Computed values

We ran phonons alone in r2SCAN, at 300 K on NiLiP in P4/nmm, no. 129 and found that its electron λ_mfp (300 K, r2SCAN) is 2.8 nm. We ran phonons alone in r2SCAN, at 300 K on Ca2NaN in P63/mmc, no. 194 and found that its electron λ_mfp (300 K, r2SCAN) is 31.2 nm. When NbTaS in P4/nmm, no. 129 is calculated with phonons alone in r2SCAN, at 300 K, the electron λ_mfp (300 K, r2SCAN) is 4.2 nm. When ZnCdPd2 in P4/mmm, no. 123 is calculated with phonons alone in r2SCAN, at 300 K, the electron λ_mfp (300 K, r2SCAN) is 33.9 nm. We ran phonons alone in r2SCAN, at 300 K on Sc2OsIn in P4/mmm and found that its electron λ_mfp (300 K, r2SCAN) is 14.0 nm. We ran phonons alone in r2SCAN, at 300 K on Cu2LuSi2 in I4/mmm, no. 139 and found that its electron λ_mfp (300 K, r2SCAN) is 19.4 nm. We ran phonons alone in r2SCAN, at 300 K on KCu10Se2 in P4/mmm and found that its electron λ_mfp (300 K, r2SCAN) is 12.8 nm. We ran phonons alone in r2SCAN, at 300 K on LiMgInSn in P4mm and found that its electron λ_mfp (300 K, r2SCAN) is 13.2 nm.